Simulation summary

* CdBaGe in Pnma: DFT-PBE ρ_calc 6.18 g/cm^3, energy relative to competing phases -28 meV per atom, cohesive energy E_c 2.61 eV atom⁻¹, DOS at E_F 0.069 per eV per atom
* Zr2NCl2 in P-3m1: r2SCAN+rVV10 ρ_calc 4.97 g/cm^3, cohesive energy E_c 5.91 eV atom⁻¹, DOS at E_F 0.21 per eV per atom
* Ni2K2Cs4O7 in C2/m: r2SCAN+rVV10 ρ_calc 4.55 g/cm^3, energy relative to competing phases 37 meV per atom, cohesive energy E_c 3.63 eV atom⁻¹
* In2Tm6B in Fm-3m: DFT-PBEsol ρ_calc 9.37 g/cm^3, DOS at E_F 0.53 per eV per atom
* MnSrO2 in P3_121: r2SCAN+rVV10 ρ_calc 4.86 g/cm^3, cohesive energy E_c 5.26 eV atom⁻¹
* zirconium dibromide in R3m: optB86b-vdW ρ_calc 5.62 g/cm^3, energy relative to competing phases -79 meV per atom; vs experiment: ZrBr2 (phase not stated): density 5 g/cm³
* ZrThN2 in R-3m: DFT (r2SCAN) ρ_calc 10.18 g/cm^3, cohesive energy E_c 7.10 eV atom⁻¹, DOS at E_F 0.31 per eV per atom
* Zn3Na2S4 in Ibam: r2SCAN+rVV10 ρ_calc 3.37 g/cm^3, energy relative to competing phases 92 meV per atom, cohesive energy E_c 3.18 eV atom⁻¹